Computed values

* Cr$_{2}$Hf$_{3}$C$_{2}$N$_{3}$ (R3m), on the lattice of Ti3Cr2C2N3: PBEsol+DMFT largest long-lived d-shell local moment in the paramagnetic state 1.396 μB, highest instantaneous on-site magnetic moment of the d electrons 2.221 μB, quasiparticle mass enhancement 1/Z 2.826
* K2MnGeF6 (R-3): PBEsol+DMFT largest long-lived d-shell local moment in the paramagnetic state 4.908 μB, highest instantaneous on-site magnetic moment of the d electrons 4.917 μB
* MgCuO₂ (I4mm): PBEsol+DMFT largest long-lived d-shell local moment in the paramagnetic state 0.804 μB, highest instantaneous on-site magnetic moment of the d electrons 0.921 μB
* Ti$_{2}$ZrMoO$_{8}$ (P422), at 1.5 GPa: PBEsol+DMFT largest long-lived d-shell local moment in the paramagnetic state 1.793 μB, highest instantaneous on-site magnetic moment of the d electrons 2.148 μB
* BaV3O8 (P21/m): PBEsol+DMFT largest long-lived d-shell local moment in the paramagnetic state 0.886 μB, highest instantaneous on-site magnetic moment of the d electrons 1.591 μB
* Ir$_{6}$CrMo (P4/mmm): PBEsol+DMFT largest long-lived d-shell local moment in the paramagnetic state 1.713 μB, highest instantaneous on-site magnetic moment of the d electrons 2.575 μB, quasiparticle mass enhancement 1/Z 2.144
* Pb$_{5}$GaMn$_{6}$Zr (P$\bar{6}$m2): PBEsol+DMFT (remark: not the ground state) largest long-lived d-shell local moment in the paramagnetic state 3.488 μB, highest instantaneous on-site magnetic moment of the d electrons 3.647 μB
* VGe$_{2}$ (I4/mmm): PBEsol+DMFT largest long-lived d-shell local moment in the paramagnetic state 0.207 μB, highest instantaneous on-site magnetic moment of the d electrons 1.903 μB, quasiparticle mass enhancement 1/Z 1.251
* NiIn$_{2}$Co$_{5}$ (R3m), +1% biaxial strain in the (10-10) plane: PBEsol+DMFT largest long-lived d-shell local moment in the paramagnetic state 1.212 μB, highest instantaneous on-site magnetic moment of the d electrons 1.752 μB, quasiparticle mass enhancement 1/Z 2.786
* Pt$_{6}$FeCr (P4/mmm): PBEsol+DMFT largest long-lived d-shell local moment in the paramagnetic state 3.342 μB, highest instantaneous on-site magnetic moment of the d electrons 3.633 μB
* L12 InNi$_{3}$: PBEsol+DMFT largest long-lived d-shell local moment in the paramagnetic state 0.199 μB, highest instantaneous on-site magnetic moment of the d electrons 1.000 μB, quasiparticle mass enhancement 1/Z 1.903
* MnNi5Fe2 (I4/mmm), -3% biaxial strain in the (001) plane, other dimensions held: PBEsol+DMFT largest long-lived d-shell local moment in the paramagnetic state 3.144 μB, highest instantaneous on-site magnetic moment of the d electrons 3.392 μB
* ThCr2Si2-type SmCo₂P₂, -1.6% uniaxial deformation along [001]: PBEsol+DMFT largest long-lived d-shell local moment in the paramagnetic state 0.375 μB, highest instantaneous on-site magnetic moment of the d electrons 1.390 μB, quasiparticle mass enhancement 1/Z 1.711
* Y3Rh2ZnIn3 (P-62m): PBEsol+DMFT largest long-lived d-shell local moment in the paramagnetic state 0.000 μB, highest instantaneous on-site magnetic moment of the d electrons 1.172 μB, quasiparticle mass enhancement 1/Z 1.026
* MoTe$_{2}$F (R$\bar{3}$m), on the lattice of CrTe2F: PBEsol+DMFT largest long-lived d-shell local moment in the paramagnetic state 0.840 μB, highest instantaneous on-site magnetic moment of the d electrons 1.984 μB, quasiparticle mass enhancement 1/Z 1.813
* Co$_{7}$Ni$_{2}$ (Immm): PBEsol+DMFT largest long-lived d-shell local moment in the paramagnetic state 0.853 μB, highest instantaneous on-site magnetic moment of the d electrons 1.629 μB, quasiparticle mass enhancement 1/Z 2.176